Calculations on a neutral nickel-on-platinum antisite (next to 7 Ni and 5 Pt) in Pt₇Ni₅ (P2/m) (24-atom cell) with hybrid DFT (HSE06) yield a mean density of states in a window of roughly ±0.4 eV centred on EF of 0.397 states/eV per atom, a spin polarization near the Fermi level of -16.36 %, a total spin moment ms of the cell of 15.86 μB and a maximum local spin moment of 1.345 μB.